Computed values

m-phase HfO₂(010) film between TiN(001) contacts with 3.7 added oxygen atoms per square nanometer, La on Hf's site (2.8 Å into the monoclinic HfO2(010) from the electrode's outer plane; nearest its centre are La at 0.0 Å, O at 2.3 Å and O at 2.3 Å) in a stack; PBEsol on r²SCAN geometries (remark: atoms' shifts narrowly missed their lab check; one small model of the interface); defect-induced initial-state O 1s binding-energy shift for one atom 2.3 Å from the defect center (lower-valued of 2 site types at that distance) -0.39 eV; defect-induced O 1s core-level binding energy shift (initial-state approximation, single atom at 2.3 Å from the defect centre, higher-valued of 2 groups there) -0.21 eV; defect-induced initial-state O 1s binding-energy shift for one atom 2.4 Å from the defect center (lower-valued of 2 site types at that distance) -0.17 eV; defect-induced O 1s core-level binding energy shift (initial-state approximation, single atom at 2.4 Å from the defect centre, higher-valued of 2 groups there) -0.10 eV; defect-induced initial-state O 1s binding-energy shift for one atom 2.5 Å from the defect center (lower-valued of 2 site types at that distance) -0.29 eV; defect-induced O 1s core-level binding energy shift (initial-state approximation, single atom at 2.5 Å from the defect centre, higher-valued of 2 groups there) -0.17 eV
atomistic model 4 of SiO₂ on the basal planes of 4H-SiC, regular C-C bond with added O (charge 0; 0.5 Å into the 4H-SiC from the interface at the Si face (0001) of 4H-SiC; nearest its centre are C at 0.6 Å, O at 1.2 Å and C at 1.3 Å) in a stack; PBEsol on HSE06 geometries (remark: atoms' shifts narrowly missed their lab check; one small model of the interface; a bond of the stack has broken; the named bond stays whole, and another breaks); defect-induced initial-state ΔEB(O 1s) for one atom at a distance of 2.9 Å from the defect center 0.20 eV; defect-induced initial-state Si 2p binding-energy shift averaged over 2 atoms 3.0 Å from the defect center 0.00 eV; defect-induced initial-state ΔEB(Si 2p) for one atom at a distance of 3.1 Å from the defect center 0.03 eV; defect-induced initial-state ΔEB(O 1s) for one atom at a distance of 3.1 Å from the defect center -0.02 eV; defect-induced initial-state C 1s binding-energy shift averaged over 2 atoms 3.4 Å from the defect center 0.01 eV; defect-induced initial-state Si 2p binding-energy shift averaged over 2 atoms 3.4 Å from the defect center 0.01 eV
amorphous HfO₂ on an amorphous In₃GaZn₂O₈ substrate, interstitial H (charge +1; 3.2 Å into the amorphous In3GaZn2O8 from the interface; nearest its centre are H at 0.0 Å, O at 1.0 Å and O at 1.6 Å) in a stack; PBEsol on HSE06 geometries (remark: atoms' shifts narrowly missed their lab check; one small model of the interface); defect-induced initial-state ΔEB(O 1s) for one atom at a distance of 3.4 Å from the defect center 0.12 eV; defect-induced initial-state ΔEB(O 1s) for one atom at a distance of 3.5 Å from the defect center 0.16 eV; defect-induced initial-state ΔEB(In 3d) for one atom at a distance of 3.5 Å from the defect center 0.22 eV; defect-induced initial-state ΔEB(O 1s) for one atom at a distance of 3.7 Å from the defect center 0.35 eV